Calculated properties

## Mo2Cu3Ag3 intermetallic (Amm2), on the lattice of Mo2Ru3Ag3
GGA-PBEsol results
calculated band gap: 0.00 eV

## AlGa3P2Sb2 (Cmm2), +3% uniaxial strain along [001]
rVV10+SOC results
remark: without LO-TO splitting
top optical phonon: 360 cm⁻¹